DD-r2SCAN predicts that substitutional Au adjacent to a Li interstitial in c-Si (net magnetization 3 μB (q = +1), 2 μB (q = 0)) (remark: the spin is unsure; such values missed their lab check) has a PL FWHM (0 K, electron capture, initial charge +1) of 0.11 eV and an emission FWHM at 0 K for hole capture in charge state 0 of 0.11 eV.